Calculated properties

Formula & Symmetry & Case & Method & Substitution energy [eV] \\
\hline
BiSb$_{3}$Se$_{4}$Te$_{2}$ & P1 & substitutional Sn impurity at the Sb site (Sn$_{\mathrm{Sb}}$) (site 2 of 3), 1 out of 9 & SevenNet-0+D3(BJ) (machine-learned potential) & -0.41 \\